Computed values

B3LYP-D4/C-PCM gives the third transition state in the aqueous cleavage of the Si-Si bond of SiH3-SiH3 (a cluster model of silicon) by OH⁻ (2 further explicit waters, etchant at 1 mol/L, associative path; at this point: H transfer) a r(Si–Si_leaving) of 4.116 Å and an imaginary-mode frequency νi (magnitude) of 1027 cm-1. B2GP-PLYP-D3(BJ)//ωB97X-D3(BJ) gives gaseous SbCl3(NMe3) (name: trichloro(trimethylamine)antimony) (remark: not checked against measurements) a first vertical ionization energy of 9.08 eV, an adiabatic ionisation energy (cation relaxes to weakly associated fragments) of 7.83 eV, an adiabatic EA of 1.50 eV and a VDE (anion) of 3.34 eV. r2SCAN+rVV10 gives a Fe monomer on Mo(211) (remark: the slab's magnetism may be an artefact) a d_min(adatom–Mo) at the lowest-energy adsorption site of 2.43 Å, an elevation above the unadsorbed surface's outermost atom at the energetically lowest site of 1.14 Å, a Bader charge at the preferred adsorption site of -0.07 e and a Hirshfeld spin moment (absolute value) of the adsorbed atom at its global-minimum adsorption site of 3.12 Bohr magnetons. r2SCAN ΔSCF on r2SCAN+rVV10 geometries gives a surface Si atom (bonded to 4 Ni and Si, and to Ga of the adsorbate; 0.2 Å above the adsorbate-free surface's top heavy atom) beside intact adsorbed GaCl3 on bare (010) surface of NiSi (space group Pnma, b < a and b < c) (coverage 0.89 per nm²) (remark: its lab check passed, but had no case like this; the thin slab distorts; the surface is metastable, as it has a lower form; partly dissociated, with a bond stretched by over 18%; at best metastable, as a reacted form is lower) a binding energy of the Si 2p3/2 photoemission line (zero at the Fermi level, calibrated using one measured line) of 99.16 eV, a Si 2p3/2 chemical shift referenced to the substrate's own Si 2p3/2 line of -0.40 eV, an initial-state part of BE(Si 2p3/2) − BE(substrate Si 2p3/2) of -0.40 eV and a final-state contribution to the Si 2p3/2 core-level shift relative to the substrate peak of 0.00 eV. RPBE//rev-vdW-DF2 predicts that adsorbed Al(C₂H₅)Cl₂ on θ-CuAl₂(101) with mixed Al/Cu termination (remark: the same calculation in rev-vdW-DF2 missed its lab check on binding energies) has an adsorption free energy in the harmonic approximation at 200 °C and 10 Pa of 0.79 eV, an adsorption free energy in the harmonic approximation at 300 °C and 10 Pa of 1.05 eV and an adsorption free energy in the harmonic approximation at 400 °C and 10 Pa of 1.31 eV. a mean-field microkinetic model on optB88-vdW//rev-vdW-DF2 (worse than guessing on published processes) predicts that thermal ALD of Ir on Ir(100) from Ir(CH2CHCH2)(CO)3, then O2 (doses: 10 Pa for 2 s then 100 Pa for 10 s, with 5 s purges) (remark: this model missed its lab check; the precursor already loosens a ligand as it lands; the model has no sink for the precursor's carbon, so any that stays limits growth; no sign that the precursor is stable) has an upper bound of the ALD temperature window, 50–400 °C scan of 225 °C. RPBE on r2SCAN geometries predicts that the recoil ejection of AlCl from the surface of α-Al₂O₃(0001), initially bare, with O replaced by 2 Cl at 2.9 per nm² (kick along the outward normal to the group fragment of 1 Al and 1 Cl as a whole with ligands that it shared with its neighbours, which has 3 Al-O and 1 Cl-Al bonds to the surface and whose Al lies 2.31 Å below the highest atom, 1.37 nm² cell at 0 K) (remark: not checked against measurements) has a frozen-atom removal energy (to take neutral fragment of 1 Al and 1 Cl far away with every atom frozen) of 10.28 eV. optB88-vdW//rev-vdW-DF2 predicts that the CoH* → Co* + H* step on the (110) surface of CoSi₂ with mixed Co/Si termination (remark: this method puts whole depositions too far uphill) has a ΔE of reaction with adsorbates at infinite separation of -0.14 eV. DFT-r2SCAN predicts that a nearest-neighbor N_O–Ga_In pair in cubic indium sesquioxide (charge +2, C1 symmetry) has a bond length r(N–O) in the defect centre of 1.371 Å and a total magnetic moment (spin contribution) of 1 Bohr magnetons. r2SCAN on r2SCAN+rVV10 geometries gives the reaction Si-O + HBr → Si-Br + H-O of one molecule with one Si-O bond in regular-density glassy SiO₂ (structure created by bond switching) (at one 1.61 Å bond picked as typical, with the attacked Si bonded to 4 O, and the leaving O to 2 Si at an angle of 146° to the bond) (remark: barely checked against measurements; the glass is a bond-switching model; probably about 0.2 eV too low, to judge by coupled cluster on molecules; the attacked bond doesn't fully break) an ETS (vs. free gas + empty glass) of 2.45 eV and an Ea (from the molecule's lowest state next to the bond) of 1.01 eV. rev-vdW-DF2//r2SCAN+rVV10 predicts that the reaction PH3(g) + Cl* → PH2* + HCl(g) (exchange with a surface group; the molecule's H atom bonds to the surface group's Cl atom, and the rest of the molecule stays on the surface) at a surface Ga atom on otherwise clean GaSb(110) (a neighbouring Sb bears H, 1.58 nm² cell) (remark: not checked against measurements; the saddle may be that of another motion) has a forward reaction barrier from the adsorbed state of 1.06 eV, a TS energy vs. separated reactants of 0.27 eV, a reverse barrier height with respect to the products in their adsorbed state of 0.03 eV and an overall reaction barrier, maximum energy rise from any state to a subsequent state, including product desorption of 1.50 eV. DFT-HSE06 gives a nearest-neighbor Mg_Zr–C_O pair in baddeleyite (zirconium oxide) (charge -1, spin 1/2, on the O site with 3 Zr at a mean 2.09 Å, about C1 symmetry, nucleus: Zr with 6 O at 2.05 to 2.29 Å and 1 C at 2.61 Å, 2.61 Å from the atom with the most spin) (remark: this charge is never the stable one; the sign means little, as η is near 1) an e²qQ/h (⁹¹Zr) of -52.3 MHz and an EFG asymmetry parameter η of 0.93. ωB97M-V/C-PCM//B3LYP-D4 gives Si–N bond cleavage by aqueous H₂PO₄⁻ in the silicon nitride cluster model Si(NH₂)₂(OH)-N(SiH₃)₂ (3 further explicit waters, etchant at 1 mol/L, associative path) (remark: this method missed its lab check; ωB97M-V's Si-N barriers are far below those from measured etch rates) a maximum Gibbs energy rise from the reactants or any minimum to a later transition state at 25 °C of 51.4 kJ mol⁻¹ and a log10 k (Eyring, per bond, k in s⁻¹, 25 °C, 1 M etchant) of 3.8. rev-vdW-DF2 gives Ru(tmm)(CO)3 adsorbed on Ru(10-15) precovered with 8.9 O per nm² (1.69 nm² cell, tmm: trimethylenemethane) (remark: this method missed its lab check on clean surfaces; the layer rearranges into a higher form than its reference, and a lower one may exist; an adsorbed state may be short-lived; the layer has a lower arrangement that the search missed; the search may have missed a lower arrangement of the layer) a ΔE_ads (negative for stable adsorption) of -2.91 eV. r2SCAN+rVV10 predicts that the reaction NH3(g) → NH2* + H* (dissociative adsorption; NH2 goes to the Ga atom and H to the N atom) at two bonded surface atoms (bare Ga and bare N) on clean GaN(101̄0) (ε∥ = −1.5%) (1.28 nm² cell) (remark: a state may be no true minimum) has a zero-point vibrational contribution to the energy of reaction, with the separated reactants as the zero of energy and the product as the final state of 0.07 eV. DFT-r2SCAN gives one additional O atom incorporated in an amorphous ZrB₂ matrix (in one cell, at the highest saddle of the easiest endless path, with nearby atoms B 1.49, Zr 2.08, Zr 2.11, Zr 2.15 Å away) (remark: a learned potential made the glass; no mode is imaginary here, as the unstable one also moves the host) a wavenumber of the lowest of three localised oxygen modes in a rigid host of 477 cm-1, a second-highest of the three vibrational frequencies of O in the frozen host of 552 cm-1 and a frequency of the highest of three localized O vibrations with the host held fixed of 619 cm-1.